When the SiO₂/4H-SiC(1-100) interface with one nearby C atom replaced by Si (site coordinated to 4 Si in the 4H-SiC layer, at a distance of 2.1 Å from interface 2) is calculated with HISS (remark: one site in one model; includes a wider rearrangement of the stack; its rebonding leaves an atom further out short of a bond; not converged with the cell's size; its depth differs with its charge; the same calculation in HSE06 missed its lab check), the effective U for charge state +3 is -0.39 eV. We ran TASK on interstitial oxygen close to the interface of m-HfO₂(001) with amorphous SiO₂ (2.3 Å into the monoclinic HfO2 from interface 2, bonded to 3 Hf at charge 0, bonded to 3 Hf at charge -2) (remark: one site in one model; the defect moves or rebonds away from this site; its depth differs with its charge; the same calculation in HSE06 missed its lab check) and found that its effective U for charge state -1 is 0.03 eV.